DFT results

Within r2SCAN meta-GGA, a Ga atom (bonded to 5 O at 1.84 to 2.03 Å) in amorphous form of Ga2O3 (quenched sample no. 6, free of defects) (remark: such values missed their lab check; a learned potential made the glass; the sign means little, as η is near 1) is found to have a ⁷¹Ga QCC (C_Q) of -25.3 MHz and an EFG asymmetry parameter η of 0.93.
Within LAK on r2SCAN geometries, a Ga atom (neighbours O at 1.83, 1.86, 1.88 and 1.91 Å; nearest metal Ga at 2.84 Å; 2.13 Å from the defect) at an O vacancy (charge +2; the missing O was bonded to 1 Ga and 2 Zn; nearest metals Zn at 2.1 Å, Ga at 2.1 Å, Zn at 2.9 Å, In at 2.9 Å and Ga at 3.1 Å) in InGaZnO4 (amorphous, quench rate = 3 K/ps) (remark: such values missed their lab check; a learned potential made the glass; includes a lasting rearrangement of the glass) is found to have a ⁷¹Ga QCC (C_Q) of 30.2 MHz and an EFG asymmetry parameter η of 0.42.
Within r2SCAN meta-GGA, a Ga atom (bonded to 4 O; to 5 O without the defect; 2.47 Å from the defect) at interstitial H (charge -1; as a hydroxyl; nearest metals Ga at 2.4 Å, Ga at 2.5 Å, Ga at 2.5 Å, In at 2.9 Å and Ga at 3.2 Å) in amorphous In-Ga oxide (In:Ga = 1:2) (remark: such values missed their lab check; a learned potential made the glass; metals trap two of the electrons, and in HSE06 such forms are almost never as stable as charge +1; the sign means little, as η is near 1) is found to have a ⁷¹Ga QCC (C_Q) of 16.5 MHz and an EFG asymmetry parameter η of 0.98.
A Ga atom (bonded to 4 O; 3.66 Å from the defect) at an O vacancy with one H 2.2 Å away (charge -1; as H on metal; the missing O was bonded to 3 Ga; the metals nearest to the vacant site are Ga at 1.6 Å, Ga at 1.6 Å, Ga at 2.5 Å, Ga at 3.2 Å and Ga at 3.3 Å) in amorphous oxide with a metal composition of In:Ga:Zn = 1:3:2 was studied in LAK on r2SCAN geometries (remark: such values missed their lab check; a learned potential made the glass; metals trap two of the electrons, and in HSE06 such forms are almost never as stable as charge +1), where its ⁷¹Ga QCC (C_Q) equals 28.4 MHz.
Within HSE06 on r2SCAN geometries, a Ga atom (bonded to 4 O at 1.80 to 1.92 Å) in In-Ga-O in the amorphous phase (In:Ga at. ratio 2:1) (quenched sample no. 7, free of defects) (remark: such values missed their lab check; a learned potential made the glass) is found to have a ⁷¹Ga QCC (C_Q) of -14.7 MHz.
Within r2SCAN meta-GGA, a Ga atom (bonded to 4 O at 1.82 to 1.86 Å) in Ga-Zn-O in the amorphous phase (Ga:Zn at. ratio 1:1) (quenched sample no. 7, free of defects) (remark: such values missed their lab check; a learned potential made the glass) is found to have a ⁷¹Ga QCC (C_Q) of 7.5 MHz and an EFG asymmetry parameter η of 0.86.
A Ga atom (neighbours O at 1.85, 1.93, 1.95 and 2.05 Å; H at 1.65 Å; nearest metal Ga at 2.85 Å; 1.65 Å from the defect) at an O vacancy with two H 4.0 and 5.8 Å away (charge +2; as one H on metal and a hydroxyl; the missing O was bonded to 3 Ga; the metals nearest to the vacant site are Ga at 2.1 Å, Ga at 2.2 Å, Ga at 2.6 Å, Ga at 2.8 Å and Ga at 3.0 Å) in In-Ga-O in the amorphous phase (In:Ga at. ratio 1:5) was studied in LAK on r2SCAN geometries (remark: such values missed their lab check; a learned potential made the glass; includes a lasting rearrangement of the glass), where its ⁷¹Ga QCC (C_Q) equals -16.0 MHz and its EFG asymmetry parameter η equals 0.79.
A Ga atom (bonded to 4 O at 1.80 to 1.88 Å) (the lower in coupling of 2 such) in Ga-Zn-O in the amorphous phase (Ga:Zn at. ratio 1:2) (quenched sample no. 3, free of defects) was studied in HSE06 on r2SCAN geometries (remark: such values missed their lab check; a learned potential made the glass), where its ⁷¹Ga QCC (C_Q) equals -13.1 MHz.
Within HSE06 on r2SCAN geometries, a Ga atom (bonded to 4 O; 3.73 Å from the defect) at interstitial H (charge +1; as a hydroxyl; nearest metals Zn at 2.4 Å, Zn at 2.5 Å, Zn at 2.5 Å, Zn at 2.6 Å and Zn at 2.8 Å) in Ga-Zn-O in the amorphous phase (Ga:Zn at. ratio 1:5) (remark: such values missed their lab check; a learned potential made the glass; includes a lasting rearrangement of the glass) is found to have a ⁷¹Ga QCC (C_Q) of -14.8 MHz.
A Ga atom (bonded to 4 O at 1.81 to 1.87 Å) (the higher in coupling of 2 such) in Ga-Zn-O in the amorphous phase (Ga:Zn at. ratio 2:1) (quenched sample no. 7, free of defects) was studied in r2SCAN meta-GGA (remark: such values missed their lab check; a learned potential made the glass), where its ⁷¹Ga QCC (C_Q) equals 12.3 MHz and its EFG asymmetry parameter η equals 0.36.
A Ga atom (bonded to 5 O; 3.97 Å from the defect) at an O vacancy (charge 0; the missing O was bonded to 1 In and 2 Ga; nearest metals Ga at 1.5 Å, Ga at 1.6 Å, In at 2.3 Å, Zn at 2.9 Å and Zn at 2.9 Å) in amorphous In-Ga-Zn oxide (In:Ga:Zn = 1:2:1) was studied in r2SCAN meta-GGA (remark: such values missed their lab check; a learned potential made the glass), where its ⁷¹Ga QCC (C_Q) equals 10.6 MHz and its EFG asymmetry parameter η equals 0.41.
Within r2SCAN meta-GGA, a Ga atom (bonded to 5 O; 3.64 Å from the defect) at an O vacancy (charge 0; the missing O was bonded to 1 In and 2 Ga; nearest metals Ga at 1.5 Å, In at 1.9 Å, Ga at 2.2 Å, Ga at 3.4 Å and Ga at 3.5 Å) in amorphous In-Ga-Zn oxide (In:Ga:Zn = 3:2:1) (remark: such values missed their lab check; a learned potential made the glass) is found to have a ⁷¹Ga QCC (C_Q) of 12.5 MHz and an EFG asymmetry parameter η of 0.34.